First-principles data

Within r2SCAN meta-GGA, Zn diffusion along the (21-31) twin boundary in hcp Ru (remark: this method missed its lab check) is found to have an energy of Zn in the substitutional position above its ground-state configuration there of 0.00 eV, a relative stability of the Zn_Ru–V_Ru pair (energy above the most stable Zn state there) of 1.01 eV and an energy of the Zn interstitial/interstitialcy relative to the lowest-energy Zn configuration there of 1.24 eV.